junction between KNbO3 and KTaO3, strained to SrSnO3 (001); a dielectric-dependent hybrid with spin–orbit coupling (remark: this method failed a lab check: barrier for electrons); electron barrier from the first layer into the second 0.646 eV
junction between InAlP (In content 43.75%) and AlGaAs (Al content 25%), strained to GaAs (110); HSE06 with spin–orbit coupling; electron barrier from the first layer into the second 0.086 eV; hole barrier from the first layer into the second -0.658 eV; calculated first layer's gap 2.196 eV; calculated second layer's gap 1.624 eV
junction between InAlP (In content 31.25%) and Al0.6875Ga0.3125As0.6875P0.3125, strained to GaAs (001); HSE06 with spin–orbit coupling; electron barrier from the first layer into the second 0.147 eV; hole barrier from the first layer into the second -0.332 eV; calculated first layer's gap 2.087 eV; calculated second layer's gap 1.901 eV
junction between In0.5Ga0.5As0.875P0.125 and In0.375Ga0.625P0.9375Sb0.0625, strained to GaAs (001); HSE06 with spin–orbit coupling; electron barrier from the first layer into the second 0.445 eV; hole barrier from the first layer into the second 0.371 eV; calculated first layer's gap 0.907 eV; calculated second layer's gap 1.723 eV
junction between InAlAs (In content 43.75%) and AlAs, strained to In0.125Ga0.875As (001); HSE06 with spin–orbit coupling; electron barrier from the first layer into the second -0.052 eV; hole barrier from the first layer into the second 0.334 eV; calculated first layer's gap 1.652 eV; calculated second layer's gap 1.933 eV
junction between GaAsP (P content 43.75%) and GaAsP (P content 68.75%), strained to Al0.5625Ga0.4375P (001); HSE06 with spin–orbit coupling; electron barrier from the first layer into the second 0.004 eV; hole barrier from the first layer into the second 0.171 eV; calculated first layer's gap 1.797 eV; calculated second layer's gap 1.972 eV
junction between β-AlIn0.25Ga0.75O3 and β-Ga2O3, strained to β-AlIn0.25Ga0.75O3 (010); a dielectric-dependent hybrid with spin–orbit coupling; electron barrier from the first layer into the second -0.622 eV; calculated first layer's gap 5.796 eV; calculated second layer's gap 5.113 eV
junction between ZnSTe (Te content 37.5%) and HgZnSe (Hg content 12.5%), strained to GaAs (001); HSE06 with spin–orbit coupling; electron barrier from the first layer into the second -0.476 eV; hole barrier from the first layer into the second 0.294 eV; calculated first layer's gap 2.030 eV; calculated second layer's gap 1.847 eV
Al0.625Ga0.375As0.875Sb0.125/Al0.1875Ga0.8125As on GaAs(001); HSE06 with spin–orbit coupling; electron barrier from the first layer into the second -0.135 eV; hole barrier from the first layer into the second 0.056 eV; calculated first layer's gap 1.613 eV; calculated second layer's gap 1.534 eV
junction between SrSnO3 and KTaO3, strained to KTaO3 (001); a dielectric-dependent hybrid with spin–orbit coupling (remark: this method failed a lab check: barrier for electrons); electron barrier from the first layer into the second -0.322 eV
junction between SrHf0.5Ge0.5O3 and PbZr0.5Ti0.5O3, strained to SrHf0.5Ge0.5O3 (001); a dielectric-dependent hybrid with spin–orbit coupling (remark: this method failed a lab check: barrier for electrons); electron barrier from the first layer into the second -2.735 eV
junction between β-Al1.5In0.25Ga0.25O3 and β-(Al0.375Ga0.625)2O3, strained to β-(Al0.375Ga0.625)2O3 (001); a dielectric-dependent hybrid with spin–orbit coupling; electron barrier from the first layer into the second -0.221 eV; calculated first layer's gap 6.343 eV; calculated second layer's gap 5.937 eV